| Formula | System | Theory | Remark | Binding energy Eb of the carbon 1s level with respect to the vacuum level of the surface without adsorbates (calibrated to one measured line) [eV] |
|---|---|---|---|---|
| OH-terminated α-cristobalite SiO2(101) bearing 4.9 single Si–OH groups per square nanometer | C atom (in C6H17N2OZr; bonded to 3 H and C; one of 2 alike) of the adsorbed product of the step O-Zr(NEtMe)3* + H2O → O-Zr(NEtMe)2(OH)* + HNEtMe (earlier: Zr(NEtMe)4 binds at O-H and loses NEtMe as HNEtMe), adsorbed at an areal density of 0.61/nm² | PBEsol ΔSCF on r²SCAN+rVV10 geometries | its lab check passed, but had no case like this; the product may have lower forms | 289.72 |